{"formula": "AuInTe₂", "sg": "Ibam", "xc": "r2SCAN+rVV10", "density ρ [g cm⁻³]": 7.49, "cohesive energy per atom [eV atom⁻¹]": 3.14}